Q: What does HSE06 give for a fluorine–vacancy defect pair (F_i–Vac_Si) in diamond cubic Si (ground-state configuration in each charge state)?
A: The lowest principal value of the elastic dipole (positive if it expands the crystal) (charge +1, Fermi level at the valence band top) is -7.3 eV, the middle principal value of the elastic dipole (positive if it expands the crystal) (charge +1, Fermi level at the valence band top) is -1.6 eV and the highest principal value of the elastic dipole (positive if it expands the crystal) (charge +1, Fermi level at the valence band top) is 8.0 eV.

Task: estimate the HSE06 result for an interstitial lithium atom (Li_i) in wurtzite AlN (P6_3mc) (in the lowest-energy configuration along its migration path) (remark: not checked against measurements).
Answer: lowest principal value of the elastic dipole (positive if it expands the crystal) (charge +1, Fermi level at the valence band top) 2.3 eV, middle principal value of the elastic dipole (positive if it expands the crystal) (charge +1, Fermi level at the valence band top) 2.3 eV and highest principal value of the elastic dipole (positive if it expands the crystal) (charge +1, Fermi level at the valence band top) 10.0 eV

Task: estimate the DD-r2SCAN result for a titanium–fluorine defect pair (TiHf–FO) in m-HfO2 (ground-state configuration in each charge state) (remark: the supercell may bias an open shell's anisotropy; not checked against measurements).
Answer: lowest principal value of the elastic dipole (positive if it expands the crystal) (charge -1, Fermi level at the valence band top) -0.4 eV, middle principal value of the elastic dipole (positive if it expands the crystal) (charge -1, Fermi level at the valence band top) 3.2 eV and highest principal value of the elastic dipole (positive if it expands the crystal) (charge -1, Fermi level at the valence band top) 8.1 eV

Q: What does DD-r2SCAN give for carbon-site oxygen (OC) in 3C-SiC (ground-state configuration in each charge state) (remark: not checked against measurements)?
A: The lowest principal value of the elastic dipole (positive if it expands the crystal) (charge 0) is -3.3 eV, the middle principal value of the elastic dipole (positive if it expands the crystal) (charge 0) is -3.3 eV and the highest principal value of the elastic dipole (positive if it expands the crystal) (charge 0) is 9.9 eV.

Q: What does r2SCAN give for an interstitial nitrogen atom (N_i) in m-ZrO2 (ground-state configuration in each charge state) (remark: not checked against measurements)?
A: The lowest principal value of the elastic dipole (positive if it expands the crystal) (charge +1, Fermi level at the valence band top) is -1.1 eV, the middle principal value of the elastic dipole (positive if it expands the crystal) (charge +1, Fermi level at the valence band top) is 5.6 eV and the highest principal value of the elastic dipole (positive if it expands the crystal) (charge +1, Fermi level at the valence band top) is 9.7 eV.

Q: What does HSE06 give for a hydrogen–carbon defect pair (H_i–C_O) in HfZrO4 (Pc) (alloy with ordered site occupancies, energetically preferred defect structure taken separately for each charge) (remark: not checked against measurements)?
A: The lowest principal value of the elastic dipole (positive if it expands the crystal) (charge +1, Fermi level at the valence band top) is 3.4 eV, the middle principal value of the elastic dipole (positive if it expands the crystal) (charge +1, Fermi level at the valence band top) is 8.4 eV and the highest principal value of the elastic dipole (positive if it expands the crystal) (charge +1, Fermi level at the valence band top) is 15.6 eV.

Task: estimate the DD-r2SCAN result for gallium-site scandium (ScGa) in wurtzite GaN (ground-state configuration in each charge state) (remark: not checked against measurements).
Answer: lowest principal value of the elastic dipole (positive if it expands the crystal) (charge 0) 5.5 eV, middle principal value of the elastic dipole (positive if it expands the crystal) (charge 0) 8.5 eV and highest principal value of the elastic dipole (positive if it expands the crystal) (charge 0) 8.5 eV

Task: estimate the HSE06 result for a phosphorus–oxygen defect pair (PIn–OP) in zinc-blende InP (ground-state configuration in each charge state).
Answer: lowest principal value of the elastic dipole (positive if it expands the crystal) (charge +3, Fermi level at the valence band top) -0.5 eV, middle principal value of the elastic dipole (positive if it expands the crystal) (charge +3, Fermi level at the valence band top) -0.5 eV and highest principal value of the elastic dipole (positive if it expands the crystal) (charge +3, Fermi level at the valence band top) 6.4 eV

Q: What does r2SCAN give for a phosphorus–carbon defect pair (PSi–CN) in β-Si3N4 (ground-state configuration in each charge state) (remark: not checked against measurements)?
A: The lowest principal value of the elastic dipole (positive if it expands the crystal) (charge 0) is -3.3 eV, the middle principal value of the elastic dipole (positive if it expands the crystal) (charge 0) is 1.1 eV and the highest principal value of the elastic dipole (positive if it expands the crystal) (charge 0) is 3.0 eV.

Q: What does DD-r2SCAN give for a fluorine–fluorine defect pair (F_i–F_O) in low quartz (SiO2) (ground-state configuration in each charge state) (remark: not checked against measurements)?
A: The lowest principal value of the elastic dipole (positive if it expands the crystal) (charge 0) is 2.8 eV, the middle principal value of the elastic dipole (positive if it expands the crystal) (charge 0) is 7.9 eV and the highest principal value of the elastic dipole (positive if it expands the crystal) (charge 0) is 11.2 eV.